DFT results

[DFT-r2SCAN] D023-ZrGa3 (I4/mmm): shear modulus μ = 76 GPa, modulus of elasticity = 185 GPa
[DFT-r2SCAN] B2 MgAu: shear modulus μ = 33 GPa, modulus of elasticity = 89 GPa
[DFT-r2SCAN] Rh3B (Cmcm): shear modulus μ = 84 GPa, modulus of elasticity = 227 GPa
[r2SCAN+rVV10] CdGeTeO6 (P312): shear modulus μ = 63 GPa, modulus of elasticity = 164 GPa